[DFT (PBE)] Ti2SiGe in Pmmm, at 5 GPa: d_max from Si to its first coordination shell = 2.874 Å, relative volume change = -3.901 %
[DFT (PBE)] IrCoSi2 in P21, #4, uniaxially strained by -1.2% along [001]: d_max from Si to its first coordination shell = 2.938 Å, strain averaged over the two transverse directions = 0.457 %
[r2SCAN meta-GGA] Hf3SiO8 in Immm, #71, -1.5% (100) biaxial strain: d_max from Si to its first coordination shell = 1.881 Å, strain along the (100) plane normal = 0.919 %
[DFT (PBE)] PtPd2Ni3Si3 in Amm2, #38, -0.8% (010) biaxial strain: d_max from Si to its first coordination shell = 2.571 Å, strain along the (010) plane normal = 1.008 %
[DFT-LDA] Si2CO6 in C2, #5, uniaxially strained by +1.2% along [010]: d_max from Si to its first coordination shell = 1.639 Å, strain averaged over the two transverse directions = -0.325 %
[r2SCAN meta-GGA] Sn2Si3 in Cm, #8, -1% (001) biaxial strain: d_max from Si to its first coordination shell = 2.619 Å, strain along the (001) plane normal = 0.646 %
[DFT (PBE)] Ni2GeSi in Pmm2, #25, uniaxially strained by +0.8% along [100]: d_max from Si to its first coordination shell = 2.775 Å, strain averaged over the two transverse directions = -0.369 %
[DFT (PBEsol)] GeSiO4 in Cmmm, #65, -2% (100) biaxial strain: d_max from Si to its first coordination shell = 1.807 Å, strain along the (100) plane normal = 0.753 %
[DFT (PBE)] Pt5RuGe2Si in Pm, #6, +1% (100) biaxial strain: d_max from Si to its first coordination shell = 2.562 Å, strain along the (100) plane normal = -1.550 %
[DFT (PBEsol)] PtIr3GeSi3 in Pm, +1.6% uniaxial strain along [010]: d_max from Si to its first coordination shell = 2.859 Å, strain averaged over the two transverse directions = -0.528 %
[r2SCAN meta-GGA] Y2AlSi2 in Immm, #71, +0.75% (001) biaxial strain: d_max from Si to its first coordination shell = 2.645 Å, strain along the (001) plane normal = -0.423 %
[r2SCAN meta-GGA] Co4NiSi10 in Immm, #71, under 8 GPa: d_max from Si to its first coordination shell = 2.648 Å, relative volume change = -3.693 %
[DFT (PBEsol)] GeSi2O6 in C222, #21, -1% (001) biaxial strain: d_max from Si to its first coordination shell = 1.619 Å, strain along the (001) plane normal = 1.233 %
[DFT (PBEsol)] TiZr2NbSi4 in Pmmm, +1.2% biaxial strain in the (001) plane: d_max from Si to its first coordination shell = 3.052 Å, strain along the (001) plane normal = -1.167 %
[r2SCAN meta-GGA] WGeSi in Ibam, +2.4% uniaxial strain along [010]: d_max from Si to its first coordination shell = 2.779 Å, strain averaged over the two transverse directions = -0.295 %
[r2SCAN meta-GGA] Ge3Si5 in Cm, -1.5% biaxial strain in the (100) plane: d_max from Si to its first coordination shell = 2.459 Å, strain along the (100) plane normal = 0.860 %